* Nb₆InSn (Amm2): r2SCAN N(EF) including spin-orbit coupling 0.73 per eV per atom
* SrNi₃Si₂ (P6₃/mmc): r2SCAN L* value 76, CIELAB red-green coordinate a* 3, yellowness (b*) 13, colour coordinate C* (CIELAB) 14